Calculated properties

PBEsol predicts that double perovskite Ba2InSbO6 has an atomic volume of 14.1 Å³/atom. LDA predicts that FeB-type LaCu has an atomic volume of 22.4 Å³/atom. PBEsol gives ZrTi3N2S2 (space group P3m1) an atomic volume of 12.5 Å³/atom. HSEsol gives LiSr2AgO4 (space group P4/mmm) (-1.5% uniaxial strain along [001]) an atomic volume of 13.2 Å³/atom. PBEsol predicts that L12 Ni3In (+1.2% uniaxial strain along [001]) has an atomic volume of 12.5 Å³/atom. r2SCAN+rVV10 predicts that Rh2CoAl4 (space group R-3m) has an atomic volume of 14.0 Å³/atom. LDA predicts that GeSe2 (space group P3_121) has an atomic volume of 25.1 Å³/atom. PBEsol predicts that Na2PtS2 (space group Immm) has an atomic volume of 19.7 Å³/atom. PBEsol predicts that Ag2HgGeTe4 (space group I-4) (+0.75% biaxial strain in the (001) plane) has an atomic volume of 31.4 Å³/atom. HSE06 predicts that HfNb2Rh6Zn3 (space group Immm) has an atomic volume of 14.7 Å³/atom. PET-OMat-S (machine-learned potential) gives CdSnAs2 (space group P-4m2) (+2.4% biaxial strain in the (001) plane) an atomic volume of 30.0 Å³/atom. SCAN predicts that SrTiIr (space group P4/nmm) has an atomic volume of 24.6 Å³/atom. PET-MAD-S 1.6 (machine-learned potential) predicts that Sr2Mg2Zn2Si3Ge (space group C2) has an atomic volume of 20.9 Å³/atom. optPBE-vdW predicts that BiScSeTe2 (space group R-3m) has an atomic volume of 31.9 Å³/atom. vdW-DF3-opt2 gives BeHgS2 (space group P-4m2) an atomic volume of 19.5 Å³/atom. LDA gives SiGeS4 (space group P2_1) an atomic volume of 21.9 Å³/atom.